clean (110) surface of tungsten, reaction Mo(NMe2)4 → C8H23MoN4* + H* (by C-H scission; Mo(NMe2)4 = tetrakis(dimethylamido)molybdenum) at a full inhibitor layer of butanethiol (bound by BuSH → C4H9S* + ½ H2; 6.1 per nm²), less one molecule per cell,, 1.48 nm² cell | r2SCAN+rVV10 (remark: not checked against measurements; from a constrained structure, not a true saddle; the reference layer relaxed to a lower form) | transition-state energy (relative to the separated reactants) 3.49 eV | activation barrier (from the adsorbed state) 4.06 eV | shift of the transition-state energy by the inhibitor (inhibited less uninhibited surface, each at its best site) 7.88 eV
a-HfO2 with 6.7 OH groups per nm² after chemisorption of Ru(PhEt)(Et-chd) at a surface O-H site to form O-Ru(PhEt)(Et-chd·H)*, H2 adsorbed, 1.19 nm² cell, gas at 10 Pa | transition-state theory on r2SCAN+rVV10 (remark: not checked against measurements; one patch of a glass that a learned potential made; the precursor's own reaction is doubtful) | log10 of the equilibrium fractional coverage by the intact molecule, ignoring reactions (250 °C) -7.7
methylated amorphous SiO2 (a model of SiOCH), with 2.8 Si-CH3 and 1.4 OH per nm², carrying the product of O-H* + CoCp(CO)2 → O-Co(CO)2* + CpH, reaction Co(CO)2* + H2 → CoH(CO)2* + H* (with that H on an atom that held the fragment), 1.45 nm² cell | ωB97M-V//r2SCAN+rVV10 (remark: not checked against measurements; one patch of a glass that a learned potential made; the slab may have a lower form) | activation barrier (from the adsorbed state) 0.56 eV
clean (111) surface of copper, TiBr4 adsorbed on a full inhibitor layer of aniline (bound by aniline → C6H6N* + ½ H2; 5.4 per nm²), 1.48 nm² cell, gas at 10 Pa | transition-state theory on rev-vdW-DF2//r2SCAN+rVV10 (remark: not checked against measurements; with estimated vibrations) | log10 of the equilibrium fractional coverage by the intact molecule, ignoring reactions (400 °C) -10.9
bare TiN(100), H2O adsorbed on a full inhibitor layer of butylphosphonic acid (bound by BuPO3H2 → PC4H10O3* + ½ H2; 5.6 per nm²), 1.78 nm² cell, gas at 10 Pa | transition-state theory on optB88-vdW//r2SCAN+rVV10 (remark: r2SCAN+rVV10 missed its lab check on layers' densities and losses; its electronic state is in doubt) | log10 of the equilibrium fractional coverage by the intact molecule, ignoring reactions (250 °C) -8.0
clean (0001) surface of ruthenium, reaction Ru(tmm)(CO)3 → C7H5O3Ru* + H* (by C-H scission; Ru(tmm)(CO)3 = tricarbonyl(trimethylenemethane)ruthenium) at a full inhibitor layer of butanoic acid (bound by nPrCOOH → C4H7O2* + ½ H2; 6.3 per nm²), 1.57 nm² cell | optB88-vdW//r2SCAN+rVV10 (remark: not checked against measurements; from a constrained structure, not a true saddle; the inhibitors move aside, over an unknown barrier) | transition-state energy (relative to the separated reactants) 7.05 eV | activation barrier (from the adsorbed state) 7.51 eV | shift of the transition-state energy by the inhibitor (inhibited less uninhibited surface, each at its best site) 9.77 eV